With LDA, we obtain for fluorite-type barium chloride (+0.75% uniaxial strain along [001]) (remark: doubtful) an average electron effective mass of 0.84 m₀.